CsLuSn2O6 (Amm2), at 1.5 GPa; DFT (PBEsol); calculated band gap 1.06 eV